rev-vdW-DF2 gives Ru(tmm)(CO)3 adsorbed on Ru(10-15) precovered with 8.9 NH per nm² (1.69 nm² cell, tmm: trimethylenemethane) a nearest-neighbor distance from adsorbate Ru to surface Ru of 2.68 Å, a smallest bond length between C of the adsorbate and Ru of the surface of 1.94 Å, a r$_{max}$(C–C), adsorbate-internal bonds of 1.48 Å, a d$_{max}$(Ru-C) within the adsorbate of 2.23 Å and a d$_{max}$(C-O) within the adsorbate of 1.20 Å.